Calculated properties

Ni substituting for W at the Σ7 (321)[-111] symmetric tilt grain boundary in bcc W, one Ni atom per 0.38 nm² of boundary, pulled along its normal at 0 K with the lateral lattice held, 60-site bicrystal 5.5 Å across at its narrowest with boundaries 13 Å apart | RPBE (remark: not checked against measurements; too small to tell from the scatter between runs) | change in the ideal tensile strength from the clean boundary's 1.1 %
Re substituting for Mo at the Σ5 (310)[001] symmetric tilt grain boundary in bcc Mo, one Re atom per 0.31 nm² of boundary, pulled along its normal at 0 K with the lateral lattice held, 52-site bicrystal 5.2 Å across at its narrowest with boundaries 13 Å apart | RPBE (remark: not checked against measurements; too small to tell from the scatter between runs) | change in the ideal tensile strength from the clean boundary's -7.2 %
interstitial O at the Σ5 (210)[001] symmetric tilt grain boundary in fcc Cu, one O atom per 0.14 nm² of boundary, pulled along its normal at 0 K with the lateral lattice held, 30-site bicrystal 3.6 Å across at its narrowest with boundaries 12 Å apart | r²SCAN (remark: not checked against measurements; the boundary with O gave way in part first, so it may depend much on the loading steps) | change in the ideal tensile strength from the clean boundary's -38.5 %
Cd segregated to a substitutional site at the Σ5 (210)[001] STGB in fcc Al, one Cd atom per 0.18 nm² of boundary, pulled along its normal at 0 K with the lateral lattice held, 32-site bicrystal 4.0 Å across at its narrowest with boundaries 15 Å apart | RPBE (remark: not checked against measurements) | change in the ideal tensile strength from the clean boundary's -35.8 %